Compound; Space group; Method; Mean distance from the Nb site to its first shell of neighbours [Å]
Nb3NiSi4; Pm; PBEsol; 2.730